Simulation summary

Q: What does DFT (PBE) give for LaGeTe (Pnma)?
A: The atomic volume is 29.7 Å³/atom.

Q: What does PBEsol+DMFT at 600 K with a fixed double counting, paramagnetic give for ScNbMn2Si2 (P-62m) (double counting: fixed, kelvin: 600)?
A: The energy gap from paramagnetic DMFT is 0.0 eV, the largest long-time local moment (z component, paramagnetic DMFT) is 2.1 μ_B and the largest DMFT instantaneous local moment m_inst along the spin quantisation axis is 2.76 μ_B.